* tetragonal bismuth oxyiodide (P4/nmm, No. 129): r²SCAN+D3(BJ) calculated direct band gap 2.082 eV [experiment: smallest direct gap 1.94 eV (298 K, optical absorption)]
* MnPd5 (Amm2), -0.75% uniaxial strain along [100]: HSE06 hybrid DFT (remark: doubtful: the result may have an error that comes from the set-up or the analysis) highest spin magnetic moment among all atomic sites 4.476 μ_B